Simulation summary

amorphous InGaZnO4 (cooled at 3 K/ps), In atom (neighbours O at 2.09, 2.11, 2.13, 2.18 and 2.23 Å; nearest metal Zn at 2.97 Å; 2.16 Å from the defect) at an O vacancy holding one H (charge 0; as H on metal; the missing O was bonded to 3 In; nearest metals In at 2.1 Å, In at 2.1 Å, In at 2.2 Å, Zn at 2.9 Å and Ga at 3.5 Å) by DFT-r2SCAN (remark: a learned potential made the glass; it may ionize in a larger cell; this form is never the stable one in HSE06) -> site-projected s spin magnetisation (PAW sphere) 0.031 electrons, atomic p spin population (PAW sphere) 0.028 electrons, d spin density integrated over the atom's PAW sphere 0.007 electrons